Calculated properties

1. L12 VRh3: r2SCAN bulk modulus B0 280 GPa
2. CuMg2AlSe4 in Pmn21: r2SCAN bulk modulus B0 58 GPa